First-principles data

compound & case & method & remark & result \\
\hline
Si-terminated TaSi2(10-12) with subsurface interstitial O & the most weakly bound atom of an adsorbed layer of 9.8 O atoms/nm² (10 per cell), with the others left on the surface, most stable site up to 2.15 Å deep & rev-vdW-DF2 & this method missed its lab check on pure metals; reference state: metastable, as a structure with one of the layer's atoms under the surface lies lower & energy relative to the adsorbed state O* -0.22 eV \\
hydrogen interstitial (H_i) in a-In-Al-Zn-O with In:Al:Zn = 3:1:2 & - & HISS & a learned potential made the glass; leaves out levels buried in the valence band & σ of the occupied KS level of H over sites, charge -1 0.23 eV \\